Calculated properties

According to r2SCAN, from the elastic constants, B2AsP (P-4m2, #115) has a polycrystalline P-wave velocity VP of 9.28 km/s, a vt (polycrystal) of 6.06 km/s and a Debye temperature (TD) derived from the elastic tensor of 847 K.

At the r2SCAN+U, from the elastic constants level, CuNaO2 (C2/m, #12) shows a polycrystalline P-wave velocity VP of 5.33 km/s, a vt (polycrystal) of 2.95 km/s and a Debye temperature (TD) derived from the elastic tensor of 388 K.

According to r2SCAN+rVV10, from the elastic constants, Sc2GeTe4 (C2/m, #12) has a polycrystalline P-wave velocity VP of 3.75 km/s, a vt (polycrystal) of 2.15 km/s and a Debye temperature (TD) derived from the elastic tensor of 230 K.

At the r2SCAN, from the elastic constants level, Al2Si2O7 (C2/c, #15) shows a polycrystalline P-wave velocity VP of 9.09 km/s, a vt (polycrystal) of 5.26 km/s and a Debye temperature (TD) derived from the elastic tensor of 784 K.

At the r2SCAN, from the elastic constants level, RuSi4P4 (P1) shows a polycrystalline P-wave velocity VP of 8.33 km/s, a vt (polycrystal) of 5.10 km/s and a Debye temperature (TD) derived from the elastic tensor of 648 K.

According to r2SCAN, from the elastic constants, Ga2InN3 (Cmc21, #36) has a polycrystalline P-wave velocity VP of 6.76 km/s, a vt (polycrystal) of 3.73 km/s and a Debye temperature (TD) derived from the elastic tensor of 531 K.

At the r2SCAN+U, from the elastic constants level, double perovskite MoNiBa2O6 shows a polycrystalline P-wave velocity VP of 6.08 km/s, a vt (polycrystal) of 3.40 km/s and a Debye temperature (TD) derived from the elastic tensor of 476 K.

According to r2SCAN, from the elastic constants, pyrochlore Sn2Lu2O7 has a polycrystalline P-wave velocity VP of 6.25 km/s, a vt (polycrystal) of 3.51 km/s and a Debye temperature (TD) derived from the elastic tensor of 502 K.

According to r2SCAN, from the elastic constants, ZnIn2SnO6 (Ibca) has a polycrystalline P-wave velocity VP of 6.09 km/s, a vt (polycrystal) of 3.09 km/s and a Debye temperature (TD) derived from the elastic tensor of 446 K.

According to r2SCAN, from the elastic constants, kesterite SnFeAg2S4 has a polycrystalline P-wave velocity VP of 4.18 km/s, a vt (polycrystal) of 1.85 km/s and a Debye temperature (TD) derived from the elastic tensor of 216 K.

At the r2SCAN, from the elastic constants level, Ca2Ga4Si5O18 (Cccm) shows a polycrystalline P-wave velocity VP of 7.61 km/s, a vt (polycrystal) of 3.78 km/s and a Debye temperature (TD) derived from the elastic tensor of 508 K.

In the lab, Lu2S3 (R-3c) shows a Debye temperature of 266 K (ε, Al2O3 structure). At the r2SCAN, from the elastic constants level, corundum-type Lu2S3 shows a polycrystalline P-wave velocity VP of 4.52 km/s, a vt (polycrystal) of 2.35 km/s and a Debye temperature (TD) derived from the elastic tensor of 273 K.

At the r2SCAN+U+rVV10, from the elastic constants level, MnTlCsCl4 (P4/nmm, #129) shows a polycrystalline P-wave velocity VP of 2.90 km/s, a vt (polycrystal) of 1.28 km/s and a Debye temperature (TD) derived from the elastic tensor of 126 K.

At the r2SCAN, from the elastic constants level, ScSmO3 (Pnma, #62) shows a polycrystalline P-wave velocity VP of 6.82 km/s, a vt (polycrystal) of 3.75 km/s and a Debye temperature (TD) derived from the elastic tensor of 532 K.

At the r2SCAN+rVV10, from the elastic constants level, Al2SbP (I-42d, #122) shows a polycrystalline P-wave velocity VP of 6.00 km/s, a vt (polycrystal) of 3.40 km/s and a Debye temperature (TD) derived from the elastic tensor of 385 K.

At the r2SCAN, from the elastic constants level, Ba3Al3N5 (P-1) shows a polycrystalline P-wave velocity VP of 5.61 km/s, a vt (polycrystal) of 2.99 km/s and a Debye temperature (TD) derived from the elastic tensor of 388 K.

According to r2SCAN, from the elastic constants, Al2Ge2O7 (C2/c, #15) has a polycrystalline P-wave velocity VP of 7.17 km/s, a vt (polycrystal) of 4.06 km/s and a Debye temperature (TD) derived from the elastic tensor of 591 K.

At the r2SCAN, from the elastic constants level, Ga2MgSiN4 (Pmn21, #31) shows a polycrystalline P-wave velocity VP of 8.55 km/s, a vt (polycrystal) of 4.90 km/s and a Debye temperature (TD) derived from the elastic tensor of 728 K.

At the r2SCAN, from the elastic constants level, SnLuSbO6 (P312, #149) shows a polycrystalline P-wave velocity VP of 6.09 km/s, a vt (polycrystal) of 3.35 km/s and a Debye temperature (TD) derived from the elastic tensor of 473 K.

According to r2SCAN+U, from the elastic constants, V3K2O8 (P4bm, #100) has a polycrystalline P-wave velocity VP of 4.84 km/s, a vt (polycrystal) of 2.58 km/s and a Debye temperature (TD) derived from the elastic tensor of 308 K.

Experiment gives CuSbS2 (Pnma) a longitudinal speed of sound of 3.13 km/s (single crystal, ultrasound). At the r2SCAN+D3, from the elastic constants level, CuSbS2 (Pnma) shows a polycrystalline P-wave velocity VP of 4.38 km/s, a vt (polycrystal) of 2.48 km/s and a Debye temperature (TD) derived from the elastic tensor of 299 K.

At the r2SCAN+U, from the elastic constants level, TaCuO3 (C2/m, #12) shows a polycrystalline P-wave velocity VP of 3.85 km/s, a vt (polycrystal) of 2.10 km/s and a Debye temperature (TD) derived from the elastic tensor of 269 K.

Measurements on MgF2 (P42/mnm) find a longitudinal speed of sound of 7.41 km/s (rutile, polycrystal, 298 K, ultrasonic pulse), a transverse speed of sound of 4.14 km/s (rutile, polycrystal) and a Debye temperature of 535 K (tetragonal, single crystal). At the r2SCAN, from the elastic constants level, rutile MgF2 (P42/mnm, #136) shows a polycrystalline P-wave velocity VP of 7.49 km/s, a vt (polycrystal) of 4.16 km/s and a Debye temperature (TD) derived from the elastic tensor of 614 K.

At the r2SCAN, from the elastic constants level, HgCaO2 (R-3m, #166) shows a polycrystalline P-wave velocity VP of 3.89 km/s, a vt (polycrystal) of 1.61 km/s and a Debye temperature (TD) derived from the elastic tensor of 173 K.

At the r2SCAN, from the elastic constants level, Na2Mo2O7 (Cmce) shows a polycrystalline P-wave velocity VP of 4.82 km/s, a vt (polycrystal) of 2.68 km/s and a Debye temperature (TD) derived from the elastic tensor of 357 K.

According to r2SCAN+U, from the elastic constants, YCr(BO3)2 (R-3) has a polycrystalline P-wave velocity VP of 8.17 km/s, a vt (polycrystal) of 4.31 km/s and a Debye temperature (TD) derived from the elastic tensor of 646 K.

According to r2SCAN, from the elastic constants, tetragonal zircon BiVO4 (I41/amd) has a polycrystalline P-wave velocity VP of 5.29 km/s, a vt (polycrystal) of 2.46 km/s and a Debye temperature (TD) derived from the elastic tensor of 327 K.

According to r2SCAN, from the elastic constants, Li(C2H3N)(BF4) (P21/c) has a polycrystalline P-wave velocity VP of 3.01 km/s, a vt (polycrystal) of 1.81 km/s and a Debye temperature (TD) derived from the elastic tensor of 260 K.

At the r2SCAN, from the elastic constants level, Li2PdO3 (C2/m) shows a polycrystalline P-wave velocity VP of 6.30 km/s, a vt (polycrystal) of 3.58 km/s and a Debye temperature (TD) derived from the elastic tensor of 566 K.

At the r2SCAN+U, from the elastic constants level, WNiO4 (P2/c, #13) shows a polycrystalline P-wave velocity VP of 5.89 km/s, a vt (polycrystal) of 3.07 km/s and a Debye temperature (TD) derived from the elastic tensor of 459 K.